{"compound": "α-cristobalite SiO2(101) with 4.9 single silanols per nm²", "system": "etch step (*O)3SiF + HCl(g) + H2O(g) → (*O)2SiClF + *OH + H2O(g) (HCl breaking the Si-O back bond, with H2O as the proton's relay), 1.63 nm² cell", "method": "HSE06-D3(BJ)//r2SCAN+rVV10 with a ωB97M-V cluster correction", "remark": "r2SCAN+rVV10 missed its lab check on barriers; a higher saddle may lie on the way", "transition-state energy relative to the separated reactants [eV]": 0.69, "reverse activation barrier with respect to the adsorbed final state [eV]": 0.40}
{"compound": "Bi at the Σ5 (001) twist grain boundary in bcc Mo", "system": "substituting for Mo 0.4 Å from the boundary plane, one solute atom per 0.99 nm²", "method": "r²SCAN", "remark": "this method missed its lab check", "dopant or impurity segregation energy, bulk Mo substitutional site as zero (negative if trapped) [eV]": -1.14}